pre-reactive complex for the protonolysis reaction Ir(OH)₃F₃ + H₂O → Ir(OH)₄F₂ + HF in the gas phase, quartet state
functional: ωB97X-D3(BJ)
Ir-F distance (bond that the reaction breaks): 1.91 Å
Ir-F Mayer bond order (bond that the reaction breaks): 0.70
H-O distance (bond that the reaction breaks): 0.97 Å
H-O Mayer bond order (bond that the reaction breaks): 0.97
Ir-O distance (bond that the reaction forms): 3.66 Å
Ir-O Mayer bond order (bond that the reaction forms): 0.03

complex between the products Ir(CH₃S)F₅ and HF of the gas-phase IrF₆ + CH₃SH protolysis, quartet state
functional: ωB97X-D3(BJ)
Ir-F distance (bond that the reaction breaks): 3.49 Å
Ir-F Mayer bond order (bond that the reaction breaks): 0.04
H-S distance (bond that the reaction breaks): 2.87 Å
H-S Mayer bond order (bond that the reaction breaks): 0.00
Ir-S distance (bond that the reaction forms): 2.32 Å
Ir-S Mayer bond order (bond that the reaction forms): 0.84

TS for gas-phase protolytic ligand exchange between IrF₆ and CH₃C(O)OH forming Ir(CH₃C(O)O)F₅ with release of HF, quartet surface
functional: ωB97X-D3(BJ)
Ir-F distance (breaking bond): 2.57 Å
Ir-F Mayer bond order (breaking bond): 0.18
H-O distance (breaking bond): 1.70 Å
H-O Mayer bond order (breaking bond): 0.06
Ir-O distance (forming bond): 2.60 Å
Ir-O Mayer bond order (forming bond): 0.11